Computed values

Formula & System & Functional & Remark & log10 of the uptake selectivity for Si$_{3}$N$_{4}$ over SiO$_{2}$ (ratio of rates) at 150 °C & log10 of the uptake selectivity for Si$_{3}$N$_{4}$ over SiO$_{2}$ (ratio of rates) at 250 °C & log10 of the uptake selectivity for Si$_{3}$N$_{4}$ over SiO$_{2}$ (ratio of rates) at 350 °C \\
\hline
amorphous Si$_{3}$N$_{4}$ (4.3 NH$_{2}$ and 4.3 NH per nm²) relative to amorphous SiO$_{2}$ (4.1 OH per nm²) & initial uptake of HfCl4 after the inhibitor butanal (100 Pa; a layer with a one-molecule gap in each cell wherever it stays), precursor at 10 Pa & transition-state theory on ωB97M-V//r²SCAN+rVV10 (no better than guessing on published processes) & r2SCAN+rVV10 missed its lab check on sticking probabilities; first steps on ideal surfaces, not a film's selectivity; one patch of a glass that a learned potential made; the slab has a lower form; this approach missed its lab check on selectivity & 0.0 & 0.0 & 0.0 \\